Calculated properties

Q: What does LDA give for t-phase ZrO2 (P42/nmc) with 6.25% Tm (cation-site basis) and 1.56% compensating O vacancies (O-site basis) (stress-free, Zr30Tm2O63 SQS supercell, one configuration) (remark: not checked against measurements)?
A: The ⟨ε∞⟩ is 5.52.

Q: What does HSE06 give for Mo on Mg's site in Mg3CdTe4 (P-43m) (an ordered alloy)?
A: The spectral width of the emission at T = 300 K (e⁻ capture, initial q = +1) is 0.33 eV.

Q: What does r²SCAN give for an O atom (bonded to 1 In and 3 Zn; 3.32 Å from the defect) at an O vacancy (charge +2; the missing O was bonded to 2 In and 2 Zn; nearest metals Zn at 1.8 Å, In at 2.3 Å, In at 2.3 Å, Zn at 2.8 Å and Ga at 3.3 Å) in amorphous indium gallium zinc oxide with an atomic ratio of In:Ga:Zn = 1:1:2 (remark: not checked against measurements; a learned potential made the glass; without the cell's charged background, about 0.2 eV higher per unit of positive charge; with the core hole its sign may differ)?
A: The initial-state O 1s core-level binding energy shift relative to the O average in the defect-free film is 0.52 eV and the O 1s binding energy shift without final-state effects, relative to the same atom in the absence of the defect is 0.10 eV.

Q: What does RPBE//rev-vdW-DF2 give for the elementary step AlH2Cl* + * → AlHCl* + H* on NiAl(100) with Al termination?
A: The activation barrier relative to the adsorbed reactant is 0.36 eV and the apparent activation energy relative to the gas-phase reactant is -1.84 eV.

Task: estimate the HSE06 on r²SCAN geometries result for an O atom (bonded to 1 Ga and 2 Zn; 3.28 Å from the defect) at an O vacancy holding two H (charge +2; as one H on metal and a hydroxyl; the missing O was bonded to 2 Ga and 1 Zn; nearest metals Zn at 1.7 Å, Ga at 1.8 Å, Ga at 3.0 Å, Ga at 3.1 Å and Ga at 3.6 Å) in amorphous Ga-Zn-O with Ga:Zn = 1:1 (remark: such values missed their lab check; a learned potential made the glass; includes a lasting rearrangement of the glass).
Answer: C_Q(¹⁷O) 4.30 MHz

Q: What does PBEsol on r²SCAN geometries give for a single interstitial Pd atom in a-Ni50Ta50 (relaxed from the largest voids, site-averaged) (remark: the same calculation in r2SCAN missed its lab check; a learned potential made the glass; single hops understate the barrier to diffusion)?
A: The smallest single-jump activation barrier is 1.79 eV.

Task: estimate the r²SCAN+rVV10 result for the removal of one surface atom as TiCl4(g) on tetragonal SrTiO3(001) surface with TiO2 termination, bare to begin with, plus 7.4 adsorbed HCl per nm² (1.21 nm² surface cell) (remark: not checked against measurements; a rebuilt layer, which a real surface needn't reach; an upper bound).
Answer: lowest-energy removal cost among the sites examined, any ligands taken off the surface 5.42 eV

Task: estimate the HSE06 on r²SCAN geometries result for an O atom (bonded to 3 In; 3.66 Å from the defect) at an O vacancy holding two H (charge +2; as one H on metal and a hydroxyl; the missing O was bonded to 3 In; nearest metals In at 2.0 Å, In at 2.1 Å, In at 2.3 Å, Zn at 3.4 Å and In at 3.6 Å) in amorphous In-Zn oxide (In:Zn = 5:1) (remark: such values missed their lab check; a learned potential made the glass).
Answer: C_Q(¹⁷O) 5.11 MHz

Task: estimate the G0W0@ωB97X-D3(BJ)//ωB97X-D3(BJ) result for gaseous GaH3(PH3) (name: trihydrido(phosphine)gallium) (remark: not checked against measurements).
Answer: ionisation energy of occupied level 2, counted from the highest, degenerate levels grouped 11.2 eV, ionisation energy of occupied level 3, counted from the highest, degenerate levels grouped 15.2 eV, ionisation energy of occupied level 4, counted from the highest, degenerate levels grouped 15.3 eV, ionisation energy of occupied level 5, counted from the highest, degenerate levels grouped 22.3 eV and ionisation energy of occupied level 6, counted from the highest, degenerate levels grouped 25.1 eV

Task: estimate the r²SCAN+rVV10//rev-vdW-DF2 result for CH3CH2I* on dmbd-precovered Ru(0001) (1.3 dmbd/nm²) (1.59 nm² cell, dmbd: 2,3-dimethylbutadiene) (remark: the same calculation in rev-vdW-DF2 missed its lab check on clean surfaces).
Answer: adsorption energy E_ads (negative = bound) -1.46 eV

Q: What does r²SCAN give for an In atom (bonded to 5 O; 3.33 Å from the defect) at interstitial H (charge +1; as a hydroxyl; nearest metals In at 2.5 Å, In at 2.6 Å, Ga at 2.6 Å, In at 3.0 Å and In at 3.3 Å) in amorphous In-Ga-O with In:Ga = 2:1 (remark: such values missed their lab check, which had only other elements; a learned potential made the glass)?
A: The ¹¹⁵In nuclear quadrupole coupling constant (C_Q) is -212 MHz and the EFG asymmetry parameter η is 0.58.

Q: What does r²SCAN+rVV10 give for a C atom (in C4H9O; bonded to 3 H and C; one of 3 alike) of reacted tBuOH (split into C4H9O (on Hf) and H (on O)) on bare monoclinic-phase HfO2 (-111) substrate (adsorbed at an areal density of 0.76/nm²) (remark: other products may be lower)?
A: The bonded C–H distance is 1.09 angstrom, the bond distance R(C–C) is 1.53 angstrom and the z − z(top heavy atom of the adsorbate-free surface) is 2.8 angstrom.

Task: estimate the RPBE//r²SCAN+rVV10 result for the reaction O-H* + ZrCl4 → O-ZrCl3* + HCl (first ligand exchange) on hydroxylated α-phase Al2O3(0001) at 5.1 terminal plus 5.1 bridging OH per nm² (1.37 nm² supercell) (remark: not checked against measurements; includes a rearrangement of the surface; other bonds change too).
Answer: pre-reaction adsorption energy (negative = energetically favorable) 0.07 eV

Q: What does RPBE//rev-vdW-DF2 give for the reaction Al(CH3CH(CH2)CH3)3* + Ni(tmeda)Cl2* → Al(CH3CH(CH2)CH3)3Cl* + Ni(tmeda)Cl* on Al-terminated Ni2Al3(10-11) (tmeda: tetramethylethylenediamine) (remark: this method puts whole depositions too far uphill)?
A: The energy of reaction with all species adsorbed separately is -0.90 eV.

Q: What does r²SCAN give for a freestanding 1.91-nm-thick (111)-oriented thin film of TaN (tantalum mononitride) (#225) (conduction along [1-21] at 300 K, 15 layers of atoms, each face ending in tantalum) (remark: not checked against measurements)?
A: The width-normalised Sharvin conductance GSh/W is 23.1 G₀/nm, the ballistic conductance per unit area is 0.938 ×10¹⁵ S/m², the ratio of ballistic conductance per cross-sectional area to that of the bulk is 0.567 and the conductivity normalised by its bulk value at the same constant τ is 0.395.

Task: estimate the r²SCAN+rVV10 result for BF3 adsorbed on hydroxylated β-Ga2O3(010), with 5.8 terminal OH and 5.8 bridging OH per nm² (coverage 0.73 per nm², intact) (remark: a bond of the surface opens).
Answer: net Bader charge of the adsorbate -0.06 e and shift in the local vacuum level above the surface upon adsorption 0.17 eV

Task: estimate the r²SCAN result for a Ga atom (bonded to 5 O; to 6 O without the defect; 2.30 Å from the defect) at an O vacancy (charge 0; the missing O was bonded to 1 In, 2 Ga and 1 Zn; nearest metals Ga at 1.5 Å, Zn at 1.7 Å, Ga at 2.3 Å, In at 2.3 Å and Ga at 3.5 Å) in amorphous In-Ga-Zn oxide (In:Ga:Zn = 1:4:1) (remark: such values missed their lab check; a learned potential made the glass).
Answer: NQCC C_Q for Ga-71 18.7 MHz and EFG asymmetry parameter η 0.31

Q: What does r²SCAN give for Mg on Si's site next to P on Si's site in α-quartz SiO2 (P3221) (net spin 1 μB at charge +2 and 0 μB at charge +1) (remark: it has rearranged away from the named sites; the spin is unsure; one charge would lose its carrier to a band)?
A: The ΔQ (+2/+1) is 3.17 amu^½ Å and the max. atomic displacement, +2/+1 is 0.40 angstrom.

Task: estimate the r²SCAN result for an O atom (bonded to 1 Ga and 3 Zn; to 1 Ga and 2 Zn without the defect; 3.87 Å from the defect) at an O vacancy holding one H (charge +1; as H on metal; the missing O was bonded to 1 Ga and 3 Zn; nearest metals Ga at 1.8 Å, Zn at 2.1 Å, Zn at 2.6 Å, Zn at 2.8 Å and Ga at 3.2 Å) in amorphous Ga-Zn oxide (Ga:Zn = 1:5) (remark: not checked against measurements; a learned potential made the glass; without the cell's charged background, about 0.2 eV higher per unit of positive charge; with the core hole its sign may differ).
Answer: initial-state O 1s core-level binding energy shift relative to the O average in the defect-free film 0.19 eV and O 1s binding energy shift without final-state effects, relative to the same atom in the absence of the defect 0.36 eV

Task: estimate the HSE06 on r²SCAN+rVV10 geometries result for tetragonal (P42/nmc) HfO2 with Ca on 6.25% of the cation sites and Nb on 12.5% of the cation sites (stress-free, one quasi-random Hf26Nb4Ca2O64 cell) (remark: the same calculation in r2SCAN+rVV10 missed its lab check; the tetragonal cell is distorted, and is tetragonal only on average).
Answer: ΔE relative to the polar Pca2_1 phase 25.3 meV per formula unit

Q: What does RPBE//rev-vdW-DF2 give for the reaction CH3C(C)CH3* → CH3C(C)CH2* + H* on Al-terminated D023-ZrAl3(110) (remark: not checked against measurements)?
A: The energy of reaction with all species adsorbed separately is 0.32 eV.

Q: What does HISS give for interstitial O in hexagonal La2O3 (P-3m1) (net spin 1 μB at charge +1 and 0 μB at charge 0) (remark: one charge is never the lowest (negative U); such values missed their lab check)?
A: The spectral width of the emission at T = 0 K (e⁻ capture, initial q = +1) is 0.52 eV.

Task: estimate the r²SCAN+rVV10//rev-vdW-DF2 result for the ligand-dissociation step Ir(cyclo[CH2CHCHCHCHCH])* ⟶ Ir* + cyclo[CH2CHCHCHCHCH]* at the Ir(100) surface (remark: the same calculation in rev-vdW-DF2 missed its lab check; an earlier saddle may be higher).
Answer: activation barrier relative to the adsorbed reactant 0.57 eV

Task: estimate the r²SCAN+rVV10 result for the reaction GeH3C4H9(g) → GeH2C4H9* + H* (dissociative adsorption) at neighbouring atoms of two dimers in one row (bare Si and bare Si) on pristine Si(001)(2×1) (2.36 nm² supercell) (remark: its k-points omit Γ, so the gap may be too wide).
Answer: E_HOMO (slab, vs. vacuum, before reaction) -5.35 eV and lowest unoccupied orbital energy of the unreacted slab on the vacuum scale -4.77 eV

Q: What does r²SCAN on r²SCAN+rVV10 geometries give for a surface O atom (bonded to Si, and to Al of the adsorbate; level with the adsorbate-free surface's top heavy atom) beside the adsorbed product of the step O-H* + AlMe3 → O-AlMe2* + CH4 on OH/H-terminated Si0.5Ge0.5(100) (OH on Si and H on Ge of each dimer, alternating sides along the row) (adsorbed at an areal density of 0.82/nm²) (remark: one random arrangement of the alloy; the product may have lower forms)?
A: The Q_Bader of O (ground state) is -1.64 e and the O Bader charge (core-hole state, incl. hole charge) is -0.94 e.

Q: What does HSE06 on r²SCAN geometries give for Sc-doped InP (F-43m, 6.1×10²⁰ cm⁻³, 3.12% of In sites substituted) (neutral dopants in a periodic supercell, lattice constants fixed at the undoped r2SCAN+rVV10 values, without SOC) (remark: this method missed its lab check)?
A: The computed change in Eg with doping (host-like valence edge to host-like conduction edge) is 0.133 eV.

Q: What does optB88-vdW//rev-vdW-DF2 give for HCl/Al-terminated Al3Ta(110) with an Cl precoverage of 8.6 nm⁻² (surface cell area 1.4 nm²) (remark: the same calculation in rev-vdW-DF2 missed its lab check on clean surfaces; the surface itself rearranges; the layer has a lower arrangement that the search missed; may include a further rebuilding of the surface)?
A: The adsorption energy E_ads (negative = bound) is -0.32 eV and the adsorption energy penalty vs. the clean surface (positive = weaker binding) is -0.01 eV.

Q: What does harmonic transition-state theory on rev-vdW-DF2 give for the splitting of H2* into 2 H* on Al3Sc(111) terminated by both Al and Sc, with I precoverage of 6.0 per nm² (surface cell area 1.16 nm²) (remark: this method missed its lab check on clean surfaces' barriers)?
A: The log10(kf/s⁻¹) at 200 °C is 5.8, the log10(kf/s⁻¹) at 300 °C is 6.4, the log10(kf/s⁻¹) at 400 °C is 6.9, the log10(k_rev/s⁻¹) at 300 °C, per site at unit coverages is 5.0 and the log10 of the reactive sticking coefficient at 300 °C, neglecting site blocking by the layer is -5.1.

Task: estimate the LAK on r²SCAN geometries result for an In atom (bonded to 6 O; 3.51 Å from the defect) at an O vacancy holding two H (charge 0; as two H on metals; the missing O was bonded to 3 Ga; nearest metals Ga at 2.0 Å, Ga at 2.1 Å, Ga at 2.5 Å, Ga at 3.4 Å and In at 3.5 Å) in amorphous In-Ga-O with In:Ga = 1:5 (remark: such values missed their lab check, which had only other elements; a learned potential made the glass).
Answer: ¹¹⁵In nuclear quadrupole coupling constant (C_Q) 72 MHz

Q: What does rev-vdW-DF2 give for SiI3OCH3 adsorbed on Si-terminated ZrSi2(021) (axes c < a < b)?
A: The change in zero-point vibrational energy (ZPVE) upon adsorption is 0.01 eV, the net Bader charge of the adsorbate is -0.14 e, the ΔΦ upon adsorption (1 adsorbate per 0.92 nm²) is -0.37 eV and the ω_max of the adsorbate (harmonic) is 3030 cm-1.

Q: What does r²SCAN give for N on O's site with added H near the interface of amorphous SiO2 on amorphous InGaZnO4 (3.0 Å into the amorphous InGaZnO4 from interface 1) (remark: one site in one model; includes a wider rearrangement of the stack; the passivant doesn't stay bonded at the defect; not checked against measurements)?
A: The energy released on binding a free H atom, with the defect in charge state +2 both before and after is 4.08 eV.

Q: What does TASK give for interstitial O near the interface of amorphous Al2O3 on amorphous InGaZn4O7 (4.4 Å into the amorphous Al2O3 from interface 1, bonded to 3 Al at charge +2, bonded to 4 Al at charge -2) (remark: one site in one model; a metastable level in HSE06; the glass itself may hold the carrier; the defect moves or rebonds away from this site; the same calculation in HSE06 missed its lab check)?
A: The thermodynamic transition level ε(0/-1) relative to the valence band maximum of amorphous InGaZn4O7 is 0.81 eV.